Formula	Case	Method	Quadrupole coupling eQVzz/h of ³⁹K [MHz]	Net spin on the atom (in its Voronoi cell) [electrons]
aluminum nitride AlN	K substitutional on Al (K_Al), charge -1, spin 1/2, about Cs symmetry, nucleus: K with 5 N at 2.29 to 3.10 Å, part of the defect, 2.29 Å from the atom with the most spin	PBEsol on HSE06 geometries	5.77	0.052